Calculated properties

hydroxylated α-cristobalite SiO2(101) (single silanols, 4.9 OH/nm²), band of the Si-O stretch of OH bonded to Si (mixed with the bend of OH bonded to Si; motion of the slab's own bonds; 8 modes per cell) at the reacting site after the step O-SiMe3* + AlCl3 → O-AlCl2* + SiMe3Cl (earlier: SiMe3(NMe2) binds at O-H and loses NMe2 as HNMe2), supercell cross-section 1.6 nm² by rev-vdW-DF2 (remark: not checked against measurements; the product may have lower forms) -> per-cell infrared absorption intensity for light polarized normal to the surface 530 km/mol